DFT results

Si, substitutional vanadium, charge -1, spin 1, about Td symmetry, nucleus: Si with 4 Si at 2.34 to 2.36 Å, 3.88 Å from the atom with the most spin, mean of 12 alike / PBEsol on HSE06 geometries (remark: the isotropic part lacks core polarization) / ²⁹Si isotropic hyperfine coupling constant: -17.7 MHz / ²⁹Si anisotropic hyperfine parameter b (with A∥ = a + 2b): -0.28 MHz